Calculated properties

Within r2SCAN, Sr2PuHfO6 (C2/m) is found to have an energy above hull (E_hull) of 39 meV/atom, a cohesive energy Ec of 6.49 eV/atom, a density ρ of 7.82 g/cc and a SOC-corrected formation energy of -3.485 eV/atom.

Within HSE06, La2IrO6 (P2_1/c) is found to have a theoretical minimum vertical gap between the valence and conduction bands of 2.03 eV.

HfTiZnIn (P4mm) was studied in r2SCAN, where its shear modulus equals 59.9 GPa, its E equals 151 GPa, its Poisson's coefficient ν equals 0.26, its density ρ equals 9.13 g/cc, its bulk modulus equals 107 GPa and its elastic anisotropy index Aᵁ equals 0.45.

Within HSE06, Ba2GdUO6 (C2/m) is found to have a max. abs. magnetic moment per Gd atom (within atomic spheres) of 6.86 μB and a max. abs. magnetic moment per U atom (within atomic spheres) of 0.88 μB.

BaPuN2 (P6_3/mmc) was studied in r2SCAN, where its number of electrons in occupied 2p states per N atom equals 4.1 and its N 2p-band center vs. EF (occupied states) equals -2.32 eV.

Au2Bi (I4/mmm) was studied in r2SCAN, where its partial DOS of Au 5d states at EF per eV and Au atom equals 0.079, its partial DOS of Bi 6s states at EF per eV and Bi atom equals 0.020 and its partial DOS of Bi 6p states at EF per eV and Bi atom equals 0.54.

Within r2SCAN, YScRh (Pnma) is found to have an elastic tensor component C44 of 7.6 GPa, an elastic tensor component C55 of 15.0 GPa and an elastic tensor component C66 of 23.5 GPa.

NbMnIr2 (P4/mmm) was studied in r2SCAN, where its Mn NQCC (absolute value) equals 6.26 MHz and its highest Mn NQR frequency equals 1.88 MHz.

Mg8PdAu2 (C2/m) was studied in r2SCAN, where its EFG tensor eigenvalue Vzz for Pd equals -2.04 ×10²¹ V/m², its asymmetry parameter of the electric field gradient at Pd equals 0.45, its Pd NQCC (absolute value) equals 32.5 MHz and its highest Pd NQR frequency equals 9.40 MHz.

Within r2SCAN, Li8Sb2S (Immm) is found to have an EFG tensor eigenvalue Vzz for Sb of -5.47 ×10²¹ V/m², an asymmetry parameter of the electric field gradient at Sb of 0.02, a Sb NQCC (absolute value) of 71.8 MHz, a highest Sb NQR frequency of 21.5 MHz, an EFG tensor eigenvalue Vzz for S of 2.81 ×10²¹ V/m² and an asymmetry parameter of the electric field gradient at S of 0.30.

Within r²SCAN+rVV10, DyBr3 (C2/m) is found to have a cell volume per atom of 34.2 Å³/atom.

Within r²SCAN+U, VAsO2 (C2/m) is found to have a cell volume per atom of 12.3 Å³/atom.